| Formula | Symmetry | Functional | Bulk modulus [GPa] |
|---|---|---|---|
| Bi4Nb2O11 | P-1 | r2SCAN | 78 |
| HfZr2N4 | Pnma | r2SCAN | 212 |
| Ni3GeS4 | C2 | r2SCAN | 83 |
| Ti3NiZn2 | P4mm | r2SCAN | 134 |
| La3MnFeS7 | P6_3 | r2SCAN | 60 |
| CuBeGaSe3 | I-42d | r²SCAN+rVV10 | 76 |
| BaY2S4 | Pnma | r2SCAN | 64 |
| Hf3CS3 | P2_1/m | r²SCAN+rVV10 | 105 |
| AgAuO2 | P2_1/c | r2SCAN | 79 |
| GaV2O4 | I4_1/amd | r²SCAN+U | 206 |
| LiBeB | P2_1/m | r²SCAN+rVV10 | 55 |
| Cu2HgSnSe2S2 | C2 | r2SCAN | 65 |
| Nb2CuSi2 | Immm | r2SCAN | 198 |
| WRu2 | I41/amd | r²SCAN+rVV10 | 336 |
| Nd2N | R-3m | r2SCAN | 61 |
| VO | Pmmn | r2SCAN | 187 |
| BaCuSn2 | Cmcm | PBEsol | 54 |
| Ca2P2Se6 | P2_1/c | r²SCAN+rVV10 | 37 |
| Tc2Ge | I4/mmm | r2SCAN | 267 |
| BaRh5P2 | Immm | r2SCAN | 146 |
| Ca3Cu2O5 | Immm | r²SCAN+U | 128 |
| CaAl2O4 (calcium monoaluminate) | Fd-3m | r2SCAN | 178 |
| Y3Co2Ge3 | Cmcm | r2SCAN | 98 |
| Ti3OsB4 | Amm2 | r2SCAN | 255 |
| B2 PdAl | Pm-3m | r2SCAN | 172 |
| Y3IrO6 | R-3 | r2SCAN | 104 |
| Y2CdPb3 | Cmmm | r2SCAN | 57 |
| CaTiGeO5 | C2/c | r2SCAN | 123 |
| MgZr3Zn4 | I4/mmm | r2SCAN | 101 |
| LiSnS2 | R-3m | r²SCAN+rVV10 | 54 |
| InGa2N3 | Cmc21 | r²SCAN+rVV10 | 180 |
| LaHf3N4 | R-3m | r2SCAN | 222 |